{"formula": "(100)-oriented CaMn2Ge2 surface", "sg": "I4/mmm, tetragonal", "case": "7.9 Å thick", "xc": "PBEsol", "mean nearest-neighbor separation [Å]": 2.509, "slab thickness between the outermost nuclei [Å]": 6.118, "minimum interatomic distance [Å]": 2.367}
{"formula": "(100)-oriented Hf6CN5 surface", "sg": "C2/m, monoclinic", "case": "20.3 Å thick", "xc": "r2SCAN", "mean nearest-neighbor separation [Å]": 2.219, "slab thickness between the outermost nuclei [Å]": 18.25, "minimum interatomic distance [Å]": 2.105}
{"formula": "WMoC", "sg": "P3m1", "case": "(11-20) surface, 4.6 Å film", "xc": "PBEsol", "mean nearest-neighbor separation [Å]": 2.049, "slab thickness between the outermost nuclei [Å]": 3.217, "minimum interatomic distance [Å]": 2.014}
{"formula": "(001)-oriented NbPS surface", "sg": "Immm, orthorhombic", "case": "18.0 Å thick", "xc": "PBE", "mean nearest-neighbor separation [Å]": 2.468, "slab thickness between the outermost nuclei [Å]": 16.75, "minimum interatomic distance [Å]": 2.259}